Computed values

- CsCl-type BaTe: r²SCAN+rVV10 shifted to the HSE06 gap long-wavelength refractive index 2.67, ion-clamped dielectric constant 7.14, real refractive index (589 nm) 3.01, threshold energy for direct absorption of 1 per micrometer 1.74 eV, calculated onset energy in excess of the band gap E_g 0.29 eV, threshold energy for direct absorption of 10 per micrometer 2.18 eV; vs expt.: BaTe (cubic, Fm-3m): refractive index = 2.44 (at 589 nm, 298 K); BaTe (rock-salt, Fm-3m): electronic permittivity = 5.66
- Ni9Ge2Si in P4/mmm, #123: r2SCAN nearest-neighbour Ni–Ni distance 2.44 Å, distance between the nearest nickel and silicon atoms 2.44 Å, distance between the nearest nickel and germanium atoms 2.48 Å
- CaSO4 in I41/amd, #141: r2SCAN elastic constant C11 150 GPa, elastic constant C12 13.9 GPa, elastic constant C13 52.3 GPa, elastic constant C33 228 GPa, elastic constant C44 45.5 GPa, elastic constant C66 6.9 GPa
- Y6GeSi2S3 in C2/m, #12: r2SCAN (remark: metallic, and in good metals electrons carry most of the heat) bulk modulus divided by modulus of rigidity 1.59, longitudinal sound velocity 5.54 km/s, v_t 3.24 km/s, average elastic wave velocity v_m 3.59 km/s, Debye temperature (Θ_D) 374 K, minimum lattice thermal conductivity 0.82 W/mK